{"formula": "a C vacancy near the interface of SiO2 on 4H-SiC(11-20)", "case": "5.3 Å into the 4H-SiC from interface 2, at a site bonded to 4 Si", "xc": "TASK", "remark": "one site in one model; the same calculation in HSE06 missed its lab check", "(+2/+1) charge transition level above the VBM of 4H-SiC [eV]": 1.29, "(+1/0) charge transition level above the VBM of 4H-SiC [eV]": 1.32, "(0/-2) charge transition level above the VBM of 4H-SiC [eV]": 2.48}